Calculations on an In atom (bonded to 5 O and 1 H; to 6 O without the defect; 2.04 Å from the defect) at an O vacancy holding two H (charge 0; as two H on metals; the missing O was bonded to 2 In and 1 Zn; nearest metals Zn at 2.0 Å, In at 2.2 Å, In at 2.5 Å, Zn at 2.7 Å and In at 3.5 Å) in amorphous In-Zn-O with In:Zn = 5:1 with r²SCAN (remark: such values missed their lab check, which had only other elements; a learned potential made the glass; includes a lasting rearrangement of the glass) yield a ¹¹⁵In quadrupole coupling C_Q (eQV_zz/h) of -120 MHz and an EFG asymmetry parameter η of 0.69.